Compound	Symmetry	System	Method	Remark	Result
Sr2AgO2I	R-3m	-	SOGGA	-	lowest optical phonon at the zone centre (negative if imaginary) 52.14 cm⁻¹; mean electronic relative permittivity 4.353; onset of strong absorption (10 per μm) 3.134 eV; reflectance at 589 nm 15.98 %; refractive index at 589 nm 2.332; extinction coefficient at 589 nm 0.000
monoclinic C4H10F4GeS2	P21/c	at 4.5 GPa	HSE06+D3(BJ)	-	lowest optical phonon at the zone centre (negative if imaginary) 14.11 cm⁻¹
tetragonal CsNaPo	P4/nmm	-	PET-MAD-S 1.6 (machine-learned potential)	-	lowest optical phonon at the zone centre (negative if imaginary) 39.17 cm⁻¹
rhombohedral Mg2Pb5S5Se2	R3m	-	PET-OMAD-S (machine-learned potential)	-	lowest optical phonon at the zone centre (negative if imaginary) 27.15 cm⁻¹
tetragonal IrRh6Zn	P4/mmm	-	PET-OMAD-S (machine-learned potential)	-	lowest optical phonon at the zone centre (negative if imaginary) 125.8 cm⁻¹
tetragonal Nb4CO2N	P4/mmm	-	MACE-MPA-0 (machine-learned potential)	doubtful: it relaxed to a cell whose proportions differ from the given one's by over 8%	lowest optical phonon at the zone centre (negative if imaginary) -147.5 cm⁻¹
Hg3SnS4	Pm-3m	-	DFT (PBEsol)	-	lowest optical phonon at the zone centre (negative if imaginary) 40.95 cm⁻¹
Ca2Zn4AlGa3	C222	-	PET-OMat-S (machine-learned potential)	-	lowest optical phonon at the zone centre (negative if imaginary) 52.49 cm⁻¹
triclinic MgGe2O5	P-1	-	DFT (PBEsol)	-	lowest optical phonon at the zone centre (negative if imaginary) 133.4 cm⁻¹; mean electronic relative permittivity 3.849; long-wavelength refractive index (mean over directions) 1.962
tetragonal Zr5Mo2	I4/mmm	-	DFT (PBEsol)	-	lowest optical phonon at the zone centre (negative if imaginary) 61.32 cm⁻¹
monoclinic Sn3Zn4SeTe6	C2/m	-	PET-OMat-S (machine-learned potential)	-	lowest optical phonon at the zone centre (negative if imaginary) -85.19 cm⁻¹
Hf6N6TeS2	P-31m	-	DFT (r2SCAN)	-	lowest optical phonon at the zone centre (negative if imaginary) 30.67 cm⁻¹